{"formula": "RbTiSe3", "sg": "P-1", "xc": "r²SCAN+rVV10 shifted to the HSE06 gap", "calculated onset above band gap [eV]": 0.35, "onset of direct absorption at 10 per μm [eV]": 2.03, "efficiency of an ideal solar cell 0.5 μm thick by direct absorption [%]": 23.0}